Calculated properties

clean tungsten (110) surface, MoCl5 adsorbed on a full inhibitor layer of (3-aminopropyl)triethoxysilane (bound by APTES → SiC7H18NO2* + C2H5O*; 1.3 per nm²), less one molecule per cell,, surface cell area 1.48 nm², p = 10 Pa
functional: transition-state theory on optB88-vdW//r²SCAN+rVV10
remark: not checked against measurements; its electronic state is in doubt; with estimated vibrations
log10(equilibrium coverage) of the molecularly adsorbed species at 400 °C, as a fraction of sites and with reactions neglected: 0.0

dried amorphous SiO2, with strained, exposed Si and 1.4 free OH per nm², reaction Ru(EtCp)2 → RuC14H17* + H* (Ru(EtCp)2 = bis(ethylcyclopentadienyl)ruthenium) at a full inhibitor layer of aniline (bound by aniline → C6H6N* + H*; 1.4 per nm²), 1.45 nm² cell
functional: optB88-vdW//r²SCAN+rVV10
remark: not checked against measurements; one patch of a glass that a learned potential made; the slab has a lower form
ΔETS (vs. separated reactants): 1.13 eV
barrier height measured from the adsorbed state: 2.35 eV
ΔE, separated reactants → adsorbed products: 0.12 eV

bare Ru(0001), reaction Ru(acac)2(CO)2 → Ru(acac)2(CO)* + CO* (Ru(acac)2(CO)2 = bis(acetylacetonato)dicarbonylruthenium) at a full inhibitor layer of bis(dimethylamino)dimethylsilane (bound by SiMe2(NMe2)2 → SiC6H17N2* + ½ H2; 1.9 per nm²), less one molecule per cell,, 1.57 nm² cell, gas at 10 Pa
functional: transition-state theory on rev-vdW-DF2//r²SCAN+rVV10
remark: not checked against measurements; the product can fall back, so it assumes a further step that takes 1 s; with estimated vibrations
log10(r_net / s⁻¹) per site at 150 °C, competing reactions neglected: 4.1
log10(r_net / s⁻¹) per site at 250 °C, competing reactions neglected: 4.0
log10(r_net / s⁻¹) per site at 350 °C, competing reactions neglected: 3.8

amorphous HfO2 with 6.7 OH/nm², (dimethylamino)dimethyl(3,3,3-trifluoropropyl)silane adsorbed, 1.19 nm² supercell
functional: rev-vdW-DF2//r²SCAN+rVV10
remark: not checked against measurements; one patch of a glass that a learned potential made
adsorption energy for molecular (undissociated) adsorption, negative if favourable: -1.04 eV

H/O/TiN(111) with a full O layer on the next-layer N sites and an H:O ratio of 1:3, H sitting on O, tricarbonyl(trimethylenemethane)ruthenium adsorbed on a full inhibitor layer of 3-hexyne (bound by hexyne + H* → C6H11*; 3.1 per nm²), less one molecule per cell,, surface cell area 1.62 nm², p = 10 Pa
functional: transition-state theory on optB88-vdW//r²SCAN+rVV10
remark: not checked against measurements; with estimated vibrations
log10(equilibrium coverage) of the molecularly adsorbed species at 250 °C, as a fraction of sites and with reactions neglected: -8.2

clean copper (111) surface, reaction HfCp2Me2 → Hf(C5H5)2Me* + Me* (HfCp2Me2 = bis(cyclopentadienyl)dimethylhafnium) at a full inhibitor layer of butanethiol (bound by BuSH → C4H9S* + ½ H2; 6.1 per nm²), less one molecule per cell,, surface cell area 1.48 nm², p = 10 Pa
functional: transition-state theory on optB88-vdW//r²SCAN+rVV10
remark: not checked against measurements; from a constrained structure, not a true saddle; the final products' energy is unknown; with estimated vibrations
log10(r_net / s⁻¹) per site at 150 °C, competing reactions neglected: -40.8
log10(r_net / s⁻¹) per site at 250 °C, competing reactions neglected: -33.4
log10(r_net / s⁻¹) per site at 350 °C, competing reactions neglected: -28.3